According to GGA-PBEsol, tetragonal In4GaAl3Sb8 (#119) has a VRH shear modulus G of 24.58 GPa, an aggregate Young's modulus Y (VRH) of 62.97 GPa, a single-crystal elastic constant C11 of 85.40 GPa, a single-crystal elastic constant C12 of 22.00 GPa, a single-crystal elastic constant C13 of 36.57 GPa and a single-crystal elastic constant C33 of 69.59 GPa.
According to SevenNet-0 (machine-learned potential), tetragonal Ba2MgTe2F2 (#115) has a VRH shear modulus G of 15.91 GPa, an aggregate Young's modulus Y (VRH) of 41.86 GPa, a single-crystal elastic constant C11 of 72.64 GPa, a single-crystal elastic constant C12 of 23.42 GPa, a single-crystal elastic constant C13 of 28.21 GPa and a single-crystal elastic constant C33 of 44.11 GPa.
Experimentally, GaAs (F-43m) has a shear modulus of 47 GPa (polycrystal, 298 K) and a Young's modulus of 117 GPa. According to r²SCAN, wurtzite gallium(III) arsenide (#186) has a VRH shear modulus G of 46.81 GPa, an aggregate Young's modulus Y (VRH) of 115.4 GPa, a single-crystal elastic constant C11 of 140.1 GPa, a single-crystal elastic constant C12 of 45.17 GPa and a single-crystal elastic constant C13 of 27.88 GPa.
At the MACE-MPA-0 (machine-learned potential) level, tetragonal LaPdGeC (#129) shows a VRH shear modulus G of 42.55 GPa, an aggregate Young's modulus Y (VRH) of 109.2 GPa, a single-crystal elastic constant C11 of 124.1 GPa, a single-crystal elastic constant C12 of 58.02 GPa, a single-crystal elastic constant C13 of 57.87 GPa and a single-crystal elastic constant C33 of 169.8 GPa.
According to GGA-PBEsol, orthorhombic Sn2Si2CGe3 (#38) has a VRH shear modulus G of 40.59 GPa, an aggregate Young's modulus Y (VRH) of 102.9 GPa, a Γ-point frequency of the computational cell's topmost phonon branch of 531.5 cm⁻¹, a Poisson's ratio (Hill) of 0.268, a calculated Vickers hardness (empirical relation) of 6.129 GPa and a polycrystalline longitudinal sound velocity of 5.052 km/s.
At the PET-OMat-S (machine-learned potential) level, trigonal ZrMo2SiC4 (#156) shows a VRH shear modulus G of 72.68 GPa, an aggregate Young's modulus Y (VRH) of 192.9 GPa, a single-crystal elastic constant C11 of 322.9 GPa, a single-crystal elastic constant C12 of 185.1 GPa, a single-crystal elastic constant C13 of 110.2 GPa and a single-crystal elastic constant C33 of 253.8 GPa.
At the PET-MAD-S 1.6 (machine-learned potential) level, Cu2In2B (Immm) shows a VRH shear modulus G of 11.74 GPa, an aggregate Young's modulus Y (VRH) of 33.65 GPa, a Poisson's ratio (Hill) of 0.433, a polycrystalline longitudinal sound velocity of 3.525 km/s, a vt (polycrystal) of 1.210 km/s and a θD^el of 165.3 K.
Measurements on BeO (P63mc) find a shear modulus of 145 GPa (ceramic, sample density 2.84 g/cm3, not fully dense), a Young's modulus of 352 GPa (ceramic, 99.5% BeO), a C11 of 470 GPa (bromellite), a C12 of 126.5 GPa (wurtzite, single crystal, 298 K, adiabatic), a C13 of 88.48 GPa (wurtzite, single crystal, 298 K, adiabatic) and a C33 of 494 GPa (bromellite, 298 K). According to GGA-PBEsol, wurtzite BeO (P63mc) has a VRH shear modulus G of 154.1 GPa, an aggregate Young's modulus Y (VRH) of 373.8 GPa, a single-crystal elastic constant C11 of 435.5 GPa, a single-crystal elastic constant C12 of 125.1 GPa, a single-crystal elastic constant C13 of 89.36 GPa and a single-crystal elastic constant C33 of 474.3 GPa.
According to MACE-MPA-0 (machine-learned potential), KRb3AuICl2 (Pm) has a VRH shear modulus G of 6.49 GPa, an aggregate Young's modulus Y (VRH) of 16.78 GPa, a Γ-point frequency of the computational cell's topmost phonon branch of 121.5 cm⁻¹, an excess enthalpy over a mechanical mixture of P2/m Rb4AuICl2 and P2/m K4AuICl2 of -0.267 meV per atom, a Poisson's ratio (Hill) of 0.293 and a polycrystalline longitudinal sound velocity of 2.507 km/s.
According to PET-OMat-S (machine-learned potential), trigonal RbNaZn2Bi2 (#164) has a VRH shear modulus G of 14.33 GPa, an aggregate Young's modulus Y (VRH) of 34.88 GPa, a single-crystal elastic constant C11 of 67.51 GPa, a single-crystal elastic constant C12 of 18.55 GPa, a single-crystal elastic constant C13 of 6.42 GPa and a single-crystal elastic constant C33 of 20.87 GPa.
According to LDA, tetragonal Ag2CdSnTe4 (#121) has a VRH shear modulus G of 11.62 GPa, an aggregate Young's modulus Y (VRH) of 32.54 GPa, a single-crystal elastic constant C11 of 63.42 GPa, a single-crystal elastic constant C12 of 50.20 GPa, a single-crystal elastic constant C13 of 50.31 GPa and a single-crystal elastic constant C33 of 61.34 GPa.
At the PET-OMAD-S (machine-learned potential) level, La2Lu2PSbBi2 (P2/m) shows a VRH shear modulus G of 15.25 GPa, an aggregate Young's modulus Y (VRH) of 41.64 GPa, a Γ-point frequency of the computational cell's topmost phonon branch of 208.5 cm⁻¹, a Poisson's ratio (Hill) of 0.365, a polycrystalline longitudinal sound velocity of 2.950 km/s and a vt (polycrystal) of 1.359 km/s.